1. La2PbZrO6 (lanthanum lead zirconium oxide) [R3, #146]: r2SCAN energy at which optical absorption first reaches 10 per micrometre 3.628 eV, reflectivity R(λ = 589 nm) 15.60 %, refractive index n (λ = 589 nm) 2.305, optical constant k at λ = 589 nm 0.000, refractive index n (λ = 193 nm) 2.305, optical constant k at λ = 193 nm 1.472